PBEsol on HSE06 geometries run on 4H-SiC, Sc-on-Si substitution complexed with a Be-on-Si substitution, 4H polytype, charge 0, spin 1/2, on the quasi-cubic site of Si and the quasi-cubic site of Si, about C1 symmetry, nucleus: C with 1 C at 1.50 Å, 2 Si at 1.90 to 1.91 Å and 1 Be at 1.91 Å, with the most spin finished: carbon-13 contact hyperfine coupling = 11.2 MHz, dipolar part of the ¹³C hyperfine interaction, (A∥ − A_iso)/2 = 20.1 MHz, site spin magnetisation (Voronoi-cell integration) = 0.214 electrons
r²SCAN on HSE06 geometries run on cubic diamond (C), substitutional Ga, charge +1, spin 1, about C3v symmetry, nucleus: C with 4 C at 1.53 to 1.54 Å, 3.73 Å from the atom with the most spin, mean of 6 alike (remark: probably depends on the cell's size; in a test radical the isotropic part was over 25% off the all-electron value) finished: carbon-13 contact hyperfine coupling = 1.42 MHz, dipolar part of the ¹³C hyperfine interaction, (A∥ − A_iso)/2 = 0.95 MHz